Within LAK on r2SCAN geometries, an In atom (bonded to 5 O; 3.75 Å from the defect) at an O vacancy (charge 0; the missing O was bonded to 2 Ga and 1 Zn; nearest metals Zn at 1.4 Å, Ga at 1.7 Å, Ga at 2.8 Å, Ga at 3.6 Å and In at 3.7 Å) in amorphous InGaZnO4 of low density (5.24 g/cm³) (remark: such values missed their lab check, which had only other elements; a learned potential made the glass) is found to have a quadrupole coupling C_Q of ¹¹⁵In of 219 MHz.